{"formula": "α-Al2O3", "sg": "R-3c", "case": "interstitial Ta, charge +1, spin 1, about S6 symmetry, nucleus: O with 4 Al at 1.84 to 1.98 Å, 4.29 Å from the atom with the most spin, mean of 6 alike", "xc": "PBEsol on HSE06 geometries", "isotropic part of the ¹⁷O hyperfine tensor [MHz]": -0.92, "anisotropic ¹⁷O hyperfine coupling constant b (A∥ = a + 2b) [MHz]": -0.24, "spin density integrated over the atom's Voronoi cell [electrons]": 0.002}
{"formula": "baddeleyite-type hafnia", "case": "F substitutional on O paired with an Y substitutional on Hf, charge +1, spin 1/2, on the O site with 3 Hf at a mean 2.08 Å, about C1 symmetry, nucleus: O with 2 Hf at 2.13 to 2.15 Å and 1 Y at 2.40 Å, with the most spin", "xc": "DD-PBE0 on HSE06 geometries", "isotropic part of the ¹⁷O hyperfine tensor [MHz]": -43.9, "anisotropic ¹⁷O hyperfine coupling constant b (A∥ = a + 2b) [MHz]": -109, "¹⁷O quadrupole coupling constant [MHz]": -13.0, "spin density integrated over the atom's Voronoi cell [electrons]": 0.727}